Calculated properties

Q: What does OFR2 give for MgCr₅TeSe₇ (space group R3m)?
A: The electron spin polarization in an energy window around EF is 99.02 % and the largest local magnetic moment (spin contribution) is 3.701 Bohr magnetons.

Q: What does TM give for V substituting for Ti in L12 TiPd3 (space group Pm-3m) (1 in 8)?
A: The electron spin polarization in an energy window around EF is 22.46 % and the largest local magnetic moment (spin contribution) is 1.724 Bohr magnetons.

Q: What does HSE06 give for GdSnO (space group P4/nmm)?
A: The electron spin polarization in an energy window around EF is 7.74 % and the largest local magnetic moment (spin contribution) is 6.933 Bohr magnetons.

Task: estimate the r2SCAN result for FeCu₈(100) (space group I4/mmm) (thickness t = 7.6 Å) (remark: not the ground state; doubtful).
Answer: electron spin polarization in an energy window around EF -30.29 %

Q: What does r2SCAN give for Rh substituting for Ni in NiAl2O4 (space group I41/amd) (1 in 4)?
A: The electron spin polarization in an energy window around EF is -99.13 %, the total magnetic moment per cell is 9 Bohr magnetons and the largest local magnetic moment (spin contribution) is 1.999 Bohr magnetons.

Task: estimate the r2SCAN result for In substituting for Mn in Heusler MnCo2Si (space group Fm-3m) (1 in 8) (remark: doubtful: the average over energy may be far from the value at the Fermi level itself, and can even change the other way).
Answer: electron spin polarization in an energy window around EF 69.80 %

Q: What does PBEsol give for Co incorporated on the Rh sublattice (Co_Rh) in NbRhNi₄ (space group F4̄3m) (substitution level 1/4)?
A: The electron spin polarization in an energy window around EF is -14.06 %.

Task: estimate the rVV10 result for a 2D form of VTe₅ (space group Cmcm) (2 monolayers) (remark: doubtful).
Answer: electron spin polarization in an energy window around EF 42.08 %

Task: estimate the r2SCAN result for the (100) surface of Co5Pt2 (space group C2/m) (8.0 Å film) (remark: doubtful).
Answer: electron spin polarization in an energy window around EF -62.94 %

Q: What does r2SCAN give for V₃Co₄Ga (space group Fmmm)?
A: The electron spin polarization in an energy window around EF is 87.46 % and the largest local magnetic moment (spin contribution) is 1.307 Bohr magnetons.

Q: What does PBEsol give for S substituting for O (3-fold site) in Ni5O8 (space group R-3m) (1 in 16) (remark: doubtful: the run may have ended in a false, metastable or unconverged electronic or spin state)?
A: The electron spin polarization in an energy window around EF is -3.10 %.

Task: estimate the PBEsol result for Li incorporated on the Al sublattice (Li_Al) (next to 7 Al and 5 Mn) in gamma2-Mn₅Al₈ (space group R3m) (substitution level 1/16) (remark: doubtful: the cells may be in different spin or electronic states, so their differences needn't come from the stated change).
Answer: electron spin polarization in an energy window around EF -16.71 %, total magnetic moment per cell 4.304 Bohr magnetons and largest local magnetic moment (spin contribution) 1.364 Bohr magnetons

Task: estimate the BEEF-vdW result for Co₂Ni₂GeSi₃(110) (space group Fmm2) (thickness t = 11.0 Å) (remark: doubtful).
Answer: electron spin polarization in an energy window around EF -15.09 %

Task: estimate the r2SCAN result for Fe incorporated on the Mn sublattice (Fe_Mn) (8-fold site) in Ti₂WMn₃ (space group P4/mmm) (8.33% Fe doping).
Answer: electron spin polarization in an energy window around EF -38.26 %, total magnetic moment per cell 2.027 Bohr magnetons and largest local magnetic moment (spin contribution) 1.524 Bohr magnetons

Q: What does HSEsol give for CoCu₂(112̄0) (space group P6̄m2) (thickness t = 7.4 Å) (remark: doubtful)?
A: The electron spin polarization in an energy window around EF is -3.30 %.

Q: What does PBEsol give for TbAgCu4 (space group F-43m)?
A: The electron spin polarization in an energy window around EF is -68.88 % and the largest local magnetic moment (spin contribution) is 5.929 Bohr magnetons.

Task: estimate the PBEsol result for Mg₂CeSi₂ (space group P4/mmm).
Answer: electron spin polarization in an energy window around EF 37.70 %, Voigt–Reuss–Hill shear modulus 54.73 GPa, Young's modulus (Voigt–Reuss–Hill average) 130.7 GPa, elastic modulus C11 129.6 GPa, elastic modulus C12 41.17 GPa and elastic modulus C13 33.32 GPa

Q: What does PBEsol give for TiTaMnIr(110) (space group F4̄3m) (thickness t = 6.5 Å) (remark: doubtful)?
A: The electron spin polarization in an energy window around EF is -42.77 % and the largest local magnetic moment (spin contribution) is 1.347 Bohr magnetons.

Task: estimate the LDA result for a neutral native vanadium interstitial in Ba₃Hf₂VO₉ (space group P3̄m1) (supercell of 30 atoms).
Answer: electron spin polarization in an energy window around EF 72.56 %, total magnetic moment per cell 6.32 Bohr magnetons and largest local magnetic moment (spin contribution) 2.469 Bohr magnetons

Task: estimate the PBEsol result for Co₃Cu₅(112̄0) (space group R3̄m) (thickness t = 3.7 Å) (remark: doubtful).
Answer: electron spin polarization in an energy window around EF -67.14 %

Task: estimate the PBEsol result for a neutral Co monovacancy (V_Co) in NpCo₂ (space group Fd3̄m) (supercell of 24 atoms).
Answer: electron spin polarization in an energy window around EF 25.82 %

Task: estimate the r2SCAN result for Ag substituting for Ni (site 2 of 2) in Ni6ZnSn (space group P-6m2) (1 in 18) (remark: doubtful).
Answer: electron spin polarization in an energy window around EF -36.12 % and total magnetic moment per cell 3.644 Bohr magnetons

Q: What does LDA give for FeNi₅(010) (space group Cmmm) (thickness t = 15.6 Å) (remark: doubtful)?
A: The electron spin polarization in an energy window around EF is -70.95 %.

Q: What does LDA give for MnNiSn(110) (space group F4̄3m) (thickness t = 8.2 Å) (remark: doubtful)?
A: The electron spin polarization in an energy window around EF is 0.90 %.

Task: estimate the MS-B86bl result for a neutral Rh-on-As antisite (Rh_As) in BaFeRhAs₂ (space group I4̄m2) (supercell of 25 atoms).
Answer: electron spin polarization in an energy window around EF 1.57 % and largest local magnetic moment (spin contribution) 2.734 Bohr magnetons

Task: estimate the r2SCAN+rVV10 result for Si incorporated on the Al sublattice (Si_Al) in ScV₂AlO₆ (space group R3) (substitution level 1/4).
Answer: electron spin polarization in an energy window around EF 100 %, total magnetic moment per cell 17 Bohr magnetons and largest local magnetic moment (spin contribution) 1.760 Bohr magnetons

Task: estimate the vdW-DF2 result for the (100) surface of Fe2ZnAl (space group I-4m2) (3.6 Å film) (remark: doubtful).
Answer: electron spin polarization in an energy window around EF -52.19 %

Q: What does HSE06+D3(BJ) give for a 2D form of VTe₄ (space group P4/nbm) (layer count 1) (remark: doubtful)?
A: The electron spin polarization in an energy window around EF is 13.03 %.

Task: estimate the optB88-vdW result for RhPtNi₂(100) (space group I4̄m2) (thickness t = 3.6 Å) (remark: doubtful).
Answer: electron spin polarization in an energy window around EF -40.29 %

Q: What does PBEsol give for a (001) thin film of YbPdZn (about 8 Å thick, with cerium in place of the outermost ytterbium)?
A: The electron spin polarization in an energy window around EF is 56.93 % and the largest local magnetic moment (spin contribution) is 0.919 Bohr magnetons.

Q: What does r2SCAN give for a neutral O monovacancy (V_O) (site 2 of 3) in Ca₂Cr₃O₈ (space group C2/m) (supercell of 26 atoms)?
A: The electron spin polarization in an energy window around EF is 100 %, the total magnetic moment per cell is 14 Bohr magnetons and the largest local magnetic moment (spin contribution) is 2.136 Bohr magnetons.

Q: What does r2SCAN give for the (110) surface of VAu8 (space group I4/mmm) (6.2 Å film) (remark: not the ground state; doubtful)?
A: The electron spin polarization in an energy window around EF is -2.93 %.